We ran r2SCAN meta-GGA on PrPtSi (space group No. 109) and found that its resistivity–mean free path product along the worst axis is 20.4 ×10⁻¹⁶ Ω m².